Formula & System & Theory & Remark & Result \\
\hline
amorphous La2O3 & reaction La-O + HBr → La-Br + H-O of one molecule with one La-O bond, at one 2.46 Å bond picked as typical, with the attacked La bonded to 7 O, and the leaving O to 4 La at angles of 104°, 106° and 135° to the bond, before the molecule comes & r2SCAN+rVV10 & a learned potential made the glass & QTAIM charge of the attacked La center 2.08 e; Bader charge q(O) of the leaving atom -1.40 e \\
amorphous-phase La$_2$Si$_2$O$_7$ & reaction La-O + H2 → La-H + H-O of one molecule with one La-O bond, at one 2.64 Å bond picked as typical, with the attacked La bonded to 8 O, and the leaving O to 1 Si and 3 La at angles of 94°, 98° and 113° to the bond, with the molecule beside it, before it reacts & r2SCAN+rVV10 & a learned potential made the glass & QTAIM charge of the attacked La center 2.21 e; Bader charge q(O) of the leaving atom -1.55 e; Bader effective charge of the attacking H atom from the molecule 0.07 e; net Bader charge on the transferring H -0.09 e \\